Calculations on a defect pair of O-site S and a H interstitial in α-quartz O2Si (charge 0, spin 1/2, about C1 symmetry, nucleus: O with 2 Si at 1.60 to 1.61 Å, 2.4 Å from the atom with the most spin) with DD-PBE0 on HSE06 geometries (remark: this charge is never the stable one) yield a ¹⁷O Fermi contact term of -27.0 MHz, a uniaxial hyperfine constant b of the oxygen-17 nucleus (A∥ = a + 2b) of -3.60 MHz, a ¹⁷O nuclear quadrupole coupling e²Qq/h of -5.71 MHz and a N↑ − N↓ in the atom's Voronoi cell of 0.021 electrons.
With HSE06, we obtain for a defect pair of Ge-site Y and a vacant O site in quartz-type GeO2 (charge 0, spin 1/2, about C1 symmetry, nucleus: O with 2 Ge at 1.79 to 1.82 Å and 1 Y at 2.62 Å, part of the defect, 1.82 Å from the atom with the most spin) (remark: this charge is never the stable one) a ¹⁷O Fermi contact term of -57.2 MHz, a uniaxial hyperfine constant b of the oxygen-17 nucleus (A∥ = a + 2b) of -21.1 MHz, a ¹⁷O nuclear quadrupole coupling e²Qq/h of 6.89 MHz, a ηQ of 0.61, a N↑ − N↓ in the atom's Voronoi cell of 0.125 electrons and a local s-channel spin population (PAW-sphere projection) of 0.007 electrons.
Calculations on a defect pair of O on a lattice site and Sn on a lattice site in cubic diamond (C) (charge +1, spin 1/2, about Cs symmetry, nucleus: O with 2 C at 1.45 Å and 1 Sn at 1.88 Å, part of the defect, 2.09 Å from the atom with the most spin) with PBEsol on HSE06 geometries yield a ¹⁷O Fermi contact term of -245 MHz, a uniaxial hyperfine constant b of the oxygen-17 nucleus (A∥ = a + 2b) of -10.2 MHz, a ¹⁷O nuclear quadrupole coupling e²Qq/h of -10.0 MHz and a N↑ − N↓ in the atom's Voronoi cell of 0.087 electrons.
Calculations on C on O's site next to Y on Zr's site in monoclinic ZrO2 (space group P21/c) (charge 0, spin 1/2, on the O site with 3 Zr at a mean 2.09 Å, about C1 symmetry, nucleus: O with 3 Zr at 2.07 to 2.10 Å, 2.77 Å from the atom with the most spin) with r2SCAN on HSE06 geometries (remark: in a test radical the isotropic part was over 25% off the all-electron value) yield a ¹⁷O Fermi contact term of -14.3 MHz and a uniaxial hyperfine constant b of the oxygen-17 nucleus (A∥ = a + 2b) of -4.55 MHz.
Calculations on a defect pair of N-site O and a vacant N site in GaN (charge +1, spin 1/2, about Cs symmetry, nucleus: O with 4 Ga at 1.97 to 2.10 Å, part of the defect, 2.1 Å from the atom with the most spin) with DD-PBE0 on HSE06 geometries yield a ¹⁷O Fermi contact term of -108 MHz, a uniaxial hyperfine constant b of the oxygen-17 nucleus (A∥ = a + 2b) of -8.63 MHz, a ¹⁷O nuclear quadrupole coupling e²Qq/h of 1.25 MHz and a N↑ − N↓ in the atom's Voronoi cell of 0.071 electrons.
With PBEsol on HSE06 geometries, we obtain for Cl on O's site next to La on Al's site in alpha-Al2O3 (space group R-3c) (charge 0, spin 1/2, about C1 symmetry, nucleus: O with 4 Al at 1.80 to 1.99 Å, 3.34 Å from the atom with the most spin) (remark: this charge is never the stable one) a ¹⁷O Fermi contact term of -150 MHz, a uniaxial hyperfine constant b of the oxygen-17 nucleus (A∥ = a + 2b) of -5.58 MHz, a ¹⁷O nuclear quadrupole coupling e²Qq/h of 2.91 MHz and a N↑ − N↓ in the atom's Voronoi cell of 0.072 electrons.
Calculations on Hg on In's site in bixbyite In2O3 (space group Ia-3) (charge 0, spin 1/2, on the In site with 6 O at a mean 2.19 Å, about C2 symmetry, nucleus: O with 1 Hg at 2.13 Å and 3 In at 2.19 to 2.23 Å, with the most spin, mean of 2 alike) with PBEsol on HSE06 geometries yield a ¹⁷O Fermi contact term of -32.4 MHz, a uniaxial hyperfine constant b of the oxygen-17 nucleus (A∥ = a + 2b) of -29.2 MHz, a ¹⁷O nuclear quadrupole coupling e²Qq/h of -4.79 MHz and a N↑ − N↓ in the atom's Voronoi cell of 0.182 electrons.
Calculations on N on O's site next to a vacancy of O in cubic Y2O3 (space group Ia-3) (charge 0, spin 1/2, about C1 symmetry, nucleus: O with 4 Y at 2.22 to 2.35 Å, 2.22 Å from the atom with the most spin) with HSE06 yield a ¹⁷O Fermi contact term of -13.0 MHz, a uniaxial hyperfine constant b of the oxygen-17 nucleus (A∥ = a + 2b) of -3.14 MHz, a ¹⁷O nuclear quadrupole coupling e²Qq/h of 0.78 MHz, a ηQ of 0.72, a N↑ − N↓ in the atom's Voronoi cell of 0.053 electrons and a local s-channel spin population (PAW-sphere projection) of 0.002 electrons.
With r2SCAN on HSE06 geometries, we obtain for F on O's site next to Nb on Hf's site in monoclinic HfO2 (space group P21/c) (charge 0, spin 1, on the O site with 3 Hf at a mean 2.08 Å, about C1 symmetry, nucleus: O with 3 Hf at 2.13 to 2.21 Å and 1 Nb at 2.20 Å, 2.2 Å from the atom with the most spin) (remark: in a test radical the isotropic part was over 25% off the all-electron value) a ¹⁷O Fermi contact term of -2.05 MHz and a uniaxial hyperfine constant b of the oxygen-17 nucleus (A∥ = a + 2b) of -1.85 MHz.
With HSE06, we obtain for a defect pair of Ga-site Al and Ga-site Li in beta-Ga2O3 (space group C2/m, no. 12) (charge +1, spin 3/2, on the Ga site with 4 O at a mean 1.84 Å and the Ga site with 6 O at a mean 2.00 Å, about C1 symmetry, nucleus: O with 2 Ga at 1.90 to 2.01 Å and 1 Li at 1.92 Å, 2.97 Å from the atom with the most spin) (remark: the ground state is unsure) a ¹⁷O Fermi contact term of -20.4 MHz, a uniaxial hyperfine constant b of the oxygen-17 nucleus (A∥ = a + 2b) of -41.7 MHz, a ¹⁷O nuclear quadrupole coupling e²Qq/h of -12.3 MHz, a ηQ of 0.52, a N↑ − N↓ in the atom's Voronoi cell of 0.819 electrons and a local s-channel spin population (PAW-sphere projection) of 0.014 electrons.
With HSE06, we obtain for a defect pair of O-site N and O-site N in rutile O2Sn (charge -1, spin 1/2, about Cs symmetry, nucleus: O with 3 Sn at 2.06 to 2.07 Å, 2.95 Å from the atom with the most spin, mean of 2 alike) a ¹⁷O Fermi contact term of -2.62 MHz, a uniaxial hyperfine constant b of the oxygen-17 nucleus (A∥ = a + 2b) of -2.34 MHz, a ¹⁷O nuclear quadrupole coupling e²Qq/h of 6.54 MHz, a ηQ of 0.06, a N↑ − N↓ in the atom's Voronoi cell of 0.012 electrons and an integrated p spin density inside the atomic PAW sphere of 0.009 electrons.
With r2SCAN on HSE06 geometries, we obtain for a defect pair of O-site F and O-site N in zircon-type O4SiZr (charge -1, spin 1/2, about Cs symmetry, nucleus: O with 1 Si at 1.61 Å and 2 Zr at 2.15 to 2.18 Å, 2.15 Å from the atom with the most spin) (remark: this charge is never the stable one; in a test radical the isotropic part was over 25% off the all-electron value) a ¹⁷O Fermi contact term of 2.58 MHz and a uniaxial hyperfine constant b of the oxygen-17 nucleus (A∥ = a + 2b) of -1.46 MHz.
With DD-PBE0 on HSE06 geometries, we obtain for a defect pair of Si-site Al and Hf-site Ti in HfO4Si (space group I41/amd, no. 141) (charge 0, spin 1/2, about Cs symmetry, nucleus: O with 1 Si at 1.63 Å, 1 Hf at 2.10 Å and 1 Ti at 2.26 Å, 2.7 Å from the atom with the most spin, mean of 2 alike) a ¹⁷O Fermi contact term of -4.24 MHz, a uniaxial hyperfine constant b of the oxygen-17 nucleus (A∥ = a + 2b) of -3.85 MHz, a ¹⁷O nuclear quadrupole coupling e²Qq/h of 3.01 MHz and a N↑ − N↓ in the atom's Voronoi cell of 0.019 electrons.
Calculations on a defect pair of Hf-site W and a vacant O site in ordered Hf0.5Zr0.5O2 (space group Pc, no. 7) (polar orthorhombic phase, Hf and Zr in alternate (001) planes, charge 0, spin 1, on the O site with 2 Hf and 2 Zr at a mean 2.19 Å, about C1 symmetry, nucleus: O with 1 Hf at 2.14 Å, 2 Zr at 2.15 to 2.21 Å and 1 W at 2.17 Å, 2.17 Å from the atom with the most spin) with HSE06 yield a ¹⁷O Fermi contact term of 3.39 MHz, a uniaxial hyperfine constant b of the oxygen-17 nucleus (A∥ = a + 2b) of 1.90 MHz, a ¹⁷O nuclear quadrupole coupling e²Qq/h of -2.98 MHz, a ηQ of 0.20, a N↑ − N↓ in the atom's Voronoi cell of 0.055 electrons and a local s-channel spin population (PAW-sphere projection) of -0.001 electrons.
With DD-PBE0 on HSE06 geometries, we obtain for Hf on La's site next to N on O's site in hexagonal La2O3 (space group P-3m1) (charge +1, spin 1/2, on the O site with 6 La at a mean 2.73 Å, about C1 symmetry, nucleus: O with 1 Hf at 2.12 Å and 3 La at 2.47 to 2.58 Å, 2.63 Å from the atom with the most spin) (remark: this charge is never the stable one) a ¹⁷O Fermi contact term of -21.6 MHz, a uniaxial hyperfine constant b of the oxygen-17 nucleus (A∥ = a + 2b) of -13.0 MHz, a ¹⁷O nuclear quadrupole coupling e²Qq/h of -1.15 MHz and a N↑ − N↓ in the atom's Voronoi cell of 0.077 electrons.
Calculations on Mg-site Hg in MgO (charge +1, spin 1/2, about D4h symmetry, nucleus: O with 5 Mg at 1.99 to 2.12 Å and 1 Hg at 2.29 Å, 2.29 Å from the atom with the most spin, mean of 2 alike) with r2SCAN on HSE06 geometries (remark: in a test radical the isotropic part was over 25% off the all-electron value) yield a ¹⁷O Fermi contact term of 9.87 MHz and a uniaxial hyperfine constant b of the oxygen-17 nucleus (A∥ = a + 2b) of 1.77 MHz.